We ran r2SCAN+U on copper(I) chromite (space group Pnma) and found that its minimum VB1–VB2 splitting over states near the VBM is 0.34 eV, its minimum eigenvalue of the hole effective-mass tensor is 1.10 m_e, its effective hole mass m_h* along the direction of largest mass is 15.13 m_e, its separation ΔE between the top valence band and the next lower band at the hole band edge is 0.81 eV, its absolute CBM offset between spin channels is 0.00 eV and its absolute VBM offset between spin channels is 0.00 eV.
When GeCN2 (space group R-3m) is calculated with r2SCAN+D4, the minimum VB1–VB2 splitting over states near the VBM is 2.09 eV, the minimum eigenvalue of the hole effective-mass tensor is 0.16 m_e, the effective hole mass m_h* along the direction of largest mass is 1.09 m_e and the separation ΔE between the top valence band and the next lower band at the hole band edge is 2.31 eV.
When LiCH3S (space group P21/m) is calculated with r2SCAN+D4, the minimum VB1–VB2 splitting over states near the VBM is 0.00 eV, the minimum eigenvalue of the hole effective-mass tensor is 1.09 m_e, the effective hole mass m_h* along the direction of largest mass is 5.41 m_e, the separation ΔE between the top valence band and the next lower band at the hole band edge is 0.09 eV, the ratio of largest to smallest in-plane hole effective mass is 2.9 and the lightest in-plane hole effective mass is 1.09 m_e.
We ran r2SCAN+D4 on HfAsI (space group P3m1) and found that its minimum VB1–VB2 splitting over states near the VBM is 0.00 eV, its minimum eigenvalue of the hole effective-mass tensor is 0.67 m_e, its effective hole mass m_h* along the direction of largest mass is 2.32 m_e, its separation ΔE between the top valence band and the next lower band at the hole band edge is 0.20 eV and its average in-plane hole effective mass is 2.32 m_e.
We ran r2SCAN+D4 on Ga4P3SCl (space group Pmn21) and found that its minimum VB1–VB2 splitting over states near the VBM is 0.20 eV, its minimum eigenvalue of the hole effective-mass tensor is 0.14 m_e, its separation ΔE between the top valence band and the next lower band at the hole band edge is 0.27 eV, its average in-plane hole effective mass is 0.22 m_e, its absolute CBM offset between spin channels is 0.00 eV and its absolute VBM offset between spin channels is 0.00 eV.
When BiI2Br (space group Pnma) is calculated with r2SCAN+D4, the minimum VB1–VB2 splitting over states near the VBM is 0.00 eV, the minimum eigenvalue of the hole effective-mass tensor is 0.64 m_e, the effective hole mass m_h* along the direction of largest mass is 32.42 m_e, the separation ΔE between the top valence band and the next lower band at the hole band edge is 0.06 eV and the limited electron density-of-states effective mass is 1.19 m_e.
We ran r2SCAN+D4 on HfPI (space group Pmmn) and found that its minimum VB1–VB2 splitting over states near the VBM is 0.16 eV, its minimum eigenvalue of the hole effective-mass tensor is 0.11 m_e, its effective hole mass m_h* along the direction of largest mass is 0.87 m_e, its separation ΔE between the top valence band and the next lower band at the hole band edge is 0.21 eV and its mean in-plane effective mass of electrons m_e* is 1.00 m_e.
When NbTe4Br (space group C2/c) is calculated with r2SCAN+D4, the minimum VB1–VB2 splitting over states near the VBM is 0.25 eV, the minimum eigenvalue of the hole effective-mass tensor is 0.45 m_e, the effective hole mass m_h* along the direction of largest mass is 1.18 m_e, the separation ΔE between the top valence band and the next lower band at the hole band edge is 0.34 eV, the in-plane m*_e,max/m*_e,min is 6.4 and the minimum in-plane m_e* is 0.31 m_e.
We ran r2SCAN+D4 on Cu2IBr (space group Pnma) and found that its minimum VB1–VB2 splitting over states near the VBM is 0.00 eV, its minimum eigenvalue of the hole effective-mass tensor is 0.78 m_e, its effective hole mass m_h* along the direction of largest mass is 13.38 m_e, its separation ΔE between the top valence band and the next lower band at the hole band edge is 0.03 eV and its mean in-plane effective mass of electrons m_e* is 0.32 m_e.
When AgHgGaSe3 (space group C2221) is calculated with r2SCAN+D4, the minimum VB1–VB2 splitting over states near the VBM is 0.08 eV, the minimum eigenvalue of the hole effective-mass tensor is 1.04 m_e, the effective hole mass m_h* along the direction of largest mass is 2.01 m_e and the separation ΔE between the top valence band and the next lower band at the hole band edge is 0.23 eV.
We ran r2SCAN+U on delafossite copper(I) ferrite and found that its minimum VB1–VB2 splitting over states near the VBM is 0.00 eV, its minimum eigenvalue of the hole effective-mass tensor is 2.80 m_e, its effective hole mass m_h* along the direction of largest mass is 8.94 m_e and its separation ΔE between the top valence band and the next lower band at the hole band edge is 0.66 eV.
When AlGeTe3 (space group R-3) is calculated with r2SCAN+D4, the minimum VB1–VB2 splitting over states near the VBM is 0.00 eV, the minimum eigenvalue of the hole effective-mass tensor is 0.34 m_e, the effective hole mass m_h* along the direction of largest mass is 1.73 m_e, the separation ΔE between the top valence band and the next lower band at the hole band edge is 0.42 eV and the average in-plane hole effective mass is 0.34 m_e.
When AsI3 (space group P63/mmc) is calculated with r2SCAN+D4, the minimum VB1–VB2 splitting over states near the VBM is 0.12 eV, the minimum eigenvalue of the hole effective-mass tensor is 0.75 m_e, the effective hole mass m_h* along the direction of largest mass is 6.92 m_e, the separation ΔE between the top valence band and the next lower band at the hole band edge is 0.37 eV and the limited electron density-of-states effective mass is 3.85 m_e.
When Zr2RhIrBi2 (space group P-4m2) is calculated with r2SCAN+D4, the minimum VB1–VB2 splitting over states near the VBM is 0.00 eV, the minimum eigenvalue of the hole effective-mass tensor is 0.56 m_e, the effective hole mass m_h* along the direction of largest mass is 0.56 m_e and the separation ΔE between the top valence band and the next lower band at the hole band edge is 0.00 eV.
When alpha-bismuth(I) iodide is calculated with r2SCAN+D4, the minimum VB1–VB2 splitting over states near the VBM is 0.07 eV, the minimum eigenvalue of the hole effective-mass tensor is 0.51 m_e, the effective hole mass m_h* along the direction of largest mass is 35.43 m_e, the separation ΔE between the top valence band and the next lower band at the hole band edge is 0.10 eV and the limited electron density-of-states effective mass is 0.36 m_e.
We ran r2SCAN+D4 on LiGe2As3 (space group Cc) and found that its minimum VB1–VB2 splitting over states near the VBM is 0.18 eV, its minimum eigenvalue of the hole effective-mass tensor is 0.12 m_e, its effective hole mass m_h* along the direction of largest mass is 1.82 m_e, its separation ΔE between the top valence band and the next lower band at the hole band edge is 0.27 eV, its average effective mass of the heavier carrier is 0.29 m_e and its contrast between electron and hole directions is 12.5.
When MnBr2 (space group I-42d) is calculated with r2SCAN+U, the minimum VB1–VB2 splitting over states near the VBM is 0.00 eV, the minimum eigenvalue of the hole effective-mass tensor is 3.22 m_e, the effective hole mass m_h* along the direction of largest mass is 5.60 m_e and the separation ΔE between the top valence band and the next lower band at the hole band edge is 0.13 eV.
When In3Cr5O12 (space group I213) is calculated with r2SCAN+U, the minimum VB1–VB2 splitting over states near the VBM is 0.00 eV, the minimum eigenvalue of the hole effective-mass tensor is 24.36 m_e, the effective hole mass m_h* along the direction of largest mass is 24.36 m_e, the separation ΔE between the top valence band and the next lower band at the hole band edge is 0.04 eV, the absolute CBM offset between spin channels is 0.16 eV and the absolute VBM offset between spin channels is 1.16 eV.
When rhombohedral germanium(II) telluride is calculated with r2SCAN+D4, the minimum VB1–VB2 splitting over states near the VBM is 1.49 eV, the minimum eigenvalue of the hole effective-mass tensor is 0.19 m_e, the effective hole mass m_h* along the direction of largest mass is 0.26 m_e, the separation ΔE between the top valence band and the next lower band at the hole band edge is 1.65 eV and the mean in-plane effective mass of electrons m_e* is 0.36 m_e. As measured, it has a hole mass of 0.3 m_e (2e+20 carriers per cm³, density-of-states).
When BiCdO2I (space group Cmcm) is calculated with r2SCAN+D4, the minimum VB1–VB2 splitting over states near the VBM is 0.00 eV, the minimum eigenvalue of the hole effective-mass tensor is 0.50 m_e, the effective hole mass m_h* along the direction of largest mass is 39.87 m_e and the separation ΔE between the top valence band and the next lower band at the hole band edge is 0.00 eV.
We ran r2SCAN+D4 on Ag2TeI6 (space group P-31m) and found that its minimum VB1–VB2 splitting over states near the VBM is 0.00 eV, its minimum eigenvalue of the hole effective-mass tensor is 1.33 m_e, its effective hole mass m_h* along the direction of largest mass is 1.72 m_e, its separation ΔE between the top valence band and the next lower band at the hole band edge is 0.17 eV, its average in-plane hole effective mass is 1.33 m_e and its absolute CBM offset between spin channels is 0.00 eV.
We ran r2SCAN+D4 on P-copper tungsten sulfide and found that its minimum VB1–VB2 splitting over states near the VBM is 0.00 eV, its minimum eigenvalue of the hole effective-mass tensor is 1.18 m_e, its effective hole mass m_h* along the direction of largest mass is 1.34 m_e, its separation ΔE between the top valence band and the next lower band at the hole band edge is 0.00 eV and its mean in-plane effective mass of electrons m_e* is 1.36 m_e.
When W2MoSe6 (space group P-62m) is calculated with r2SCAN+D4, the minimum VB1–VB2 splitting over states near the VBM is 0.00 eV, the minimum eigenvalue of the hole effective-mass tensor is 0.94 m_e, the effective hole mass m_h* along the direction of largest mass is 1.39 m_e, the separation ΔE between the top valence band and the next lower band at the hole band edge is 0.08 eV and the average effective mass of the heavier carrier is 1.20 m_e.
When GaCrO3 (space group R3c) is calculated with r2SCAN+U, the minimum VB1–VB2 splitting over states near the VBM is 0.05 eV, the minimum eigenvalue of the hole effective-mass tensor is 1.73 m_e, the effective hole mass m_h* along the direction of largest mass is 4.81 m_e and the separation ΔE between the top valence band and the next lower band at the hole band edge is 0.27 eV.